Computed values

Within mBEEF, a neutral rhodium antisite on the aluminum site (site 4 of 4) in Al7Ni5Rh2 (space group P2/m) (supercell of 28 atoms) is found to have an average DOS within approximately ±0.4 eV of the Fermi level of 0.488 states/eV per atom.
Within r2SCAN, a neutral magnesium antisite on the nickel site in Ni4ScMg (space group F-43m) (supercell of 24 atoms) is found to have an average DOS within approximately ±0.4 eV of the Fermi level of 0.712 states/eV per atom.
An yttrium atom occupying a lanthanum lattice site in Al4NiLa2Ge2 (space group I4/mmm) (1 out of 8) was studied in optPBE-vdW, where its average DOS within approximately ±0.4 eV of the Fermi level equals 0.444 states/eV per atom.
A neutral Al-on-C antisite (next to 6 Ti) in Ti3WAl2C2 (space group P3m1) (32-atom cell) was studied in r²SCAN+SOC, where its average DOS within approximately ±0.4 eV of the Fermi level equals 0.439 states/eV per atom.
Within PBEsol, a rhenium atom occupying a manganese lattice site in Heusler Co2MnGe (1 out of 8) is found to have an average DOS within approximately ±0.4 eV of the Fermi level of 0.467 states/eV per atom, a cell spin magnetic moment of 40 μ_B and a largest on-site spin moment of 3.070 μ_B.
PtRu6Ta5 (space group C2/m) was studied in MS0, where its average DOS within approximately ±0.4 eV of the Fermi level equals 0.566 states/eV per atom.
Within SCAN+rVV10, an indium atom occupying a gallium lattice site (12-fold site) in Ga9Zn2Ca3 (space group C2/m) (1 out of 18) is found to have an average DOS within approximately ±0.4 eV of the Fermi level of 0.317 states/eV per atom.
A phosphorus atom occupying a germanium lattice site (site 1 of 3) in ordered Ge1.5Si1.5C2 (space group Imm2) (1 out of 15) was studied in r2SCAN, where its average DOS within approximately ±0.4 eV of the Fermi level equals 0.150 states/eV per atom.